Simulation summary

compound	space group	system	theory	remark	result
Rb2AgAsF6	Fm-3m	-	PET-MAD-S 1.6 (machine-learned potential)	-	cell volume per atom 17.4 Å³ per atom
ZnCd$_{3}$S$_{2}$Te$_{2}$	P3m1, No. 156	-	DFT-PBEsol	-	cell volume per atom 27.7 Å³ per atom
NiCoLaAs$_{2}$	I$\bar{4}$m2, No. 119	ε_[001] = -1%, uniaxial	rMS-RPBEl	doubtful: it relaxed to a cell whose proportions differ from the given one's by over 8%	DOS near E$_{F}$ (about ±0.2 eV) 0.514 states/eV per atom; spin polarization P close to the Fermi level -12.55 %; largest local magnetic moment (spin contribution) 1.286 Bohr magnetons; ΔE vs. the undeformed cell 0.385 meV/atom; uniaxial stress (tension positive) -0.457 GPa
Pd$_{5}$Ge$_{7}$	I4mm, No. 107	-	DFT (r2SCAN)	-	ρ 8.283 g/cm^3; average nearest-neighbor distance 2.506 Å; a-axis length 8.133 Å; c lattice constant 6.307 Å; mean distance between the Ge site and its first-shell neighbors 2.706 Å
Ge2N2O	I4/mmm	-	hybrid DFT (HSE06)	doubtful	calculated E$_{g}$^dir 1.736 eV
Hg$_{4}$Se$_{3}$Te	R3m, No. 160	(11$\bar{2}$0) in-plane biaxial strain of +2.4%	PET-MAD-S 1.6 (machine-learned potential)	-	ΔE vs. the undeformed cell 7.436 meV/atom; average in-plane stress (σ$_{xx}$ + σ$_{yy}$)/2 (tensile > 0) 1.566 GPa
Ga$_{2}$Ir$_{3}$B	Pmm2, No. 25	-	PET-OMat-S (machine-learned potential)	-	bulk modulus 225 GPa
AuCuAg$_{2}$Cs$_{4}$Te$_{4}$	Imm2, No. 44	-	DFT-PBEsol	-	E$_{f}$ -0.61 eV/atom
In4AlGaP2As4	Cm	-	r2SCAN+D3(BJ)	-	cell volume per atom 25.3 Å³ per atom
chalcopyrite cadmium tin arsenide	I$\bar{4}$2d, No. 122	(100) plane strained biaxially by -1.5%, remaining dimensions unchanged	PET-OMat-S (machine-learned potential)	-	ΔE vs. the undeformed cell 4.129 meV/atom; average in-plane stress (σ$_{xx}$ + σ$_{yy}$)/2 (tensile > 0) -1.573 GPa
B4PAsSb2	Amm2	-	WC	-	m$_{e}$* 0.31 m_e
Nb4Se3S5	Cm	-	r2SCAN+D3(BJ)	-	E$_{f}$ -1.14 eV/atom